Task: estimate the RPBE result for SrF2 [Fm-3m] (fluorite-type structure, in shear on (001) along [100], other stresses relaxed) (remark: not checked against measurements; in r2SCAN an instability sets in before the peak).
Answer: shear strain (engineering) at peak stress 38.5 %

Q: What does PBEsol give for the band of the Ir-C stretch of CH2 bonded to C and Ir (one mode per cell) at the reacting site after the step Ru(EtCp)2 → C14H17Ru* + H* (Ru(EtCp)2 dissociates at a C-H bond of an ethyl's CH3) on Ir(111), with a quarter layer of O in fcc hollows (2×2) (lateral cell size 1.0 nm²) (remark: such values missed their lab check in r2SCAN+rVV10; the product may have lower forms)?
A: The harm. freq. is 541 1/cm.